Simulation summary

Formula, Symmetry, Case, Method, Result
WMo3Te8, Pmm2, +2% uniaxial strain along [001], rev-vdW-DF2, lattice constant a 3.521 Å; lattice constant b 14.01 Å; lattice constant c 6.245 Å; density 8.043 g/cm³; mean distance to the nearest neighbour 2.733 Å; shortest distance from Mo to its first shell of neighbours 2.732 Å
Ta2NbN3, Imm2, uniaxial strain ε = +3.6% along [001], PBEsol, lattice constant a 2.902 Å; lattice constant b 17.12 Å; lattice constant c 5.256 Å; density 12.63 g/cm³; mean distance to the nearest neighbour 2.216 Å; shortest distance from Nb to its first shell of neighbours 2.221 Å
Si4C3Ge, R3m, -, rev-vdW-DF2, lattice constant a 3.048 Å; lattice constant c 40.13 Å; density 3.409 g/cm³; mean distance to the nearest neighbour 1.957 Å
PbSnO2, Pma2, -, rev-vdW-DF2, lattice constant a 4.614 Å; lattice constant b 5.563 Å; lattice constant c 5.853 Å; density 7.912 g/cm³; mean distance to the nearest neighbour 2.169 Å; shortest distance from Sn to its first shell of neighbours 2.113 Å
FeCoNi, I4mm, -, PBE, lattice constant a 2.492 Å; lattice constant c 10.85 Å; density 8.553 g/cm³; mean distance to the nearest neighbour 2.486 Å
Cu6SnSb, Pmm2, uniaxial strain ε = +3% along [001], PBE, lattice constant a 4.284 Å; lattice constant b 5.537 Å; lattice constant c 5.068 Å; density 8.588 g/cm³; mean distance to the nearest neighbour 2.651 Å; shortest distance from Cu to its first shell of neighbours 2.610 Å
NbW3S8, P-6m2, -2.4% biaxial strain in the (0001) plane, PBE+D3(BJ), lattice constant a 3.111 Å; lattice constant c 24.25 Å; density 7.356 g/cm³; mean distance to the nearest neighbour 2.406 Å; shortest distance from Nb to its first shell of neighbours 2.428 Å; longest distance from Nb to its first shell of neighbours 2.428 Å
Ho3Mn4Ge6, I4/mmm, -, PBE, lattice constant a 3.915 Å; lattice constant c 30.61 Å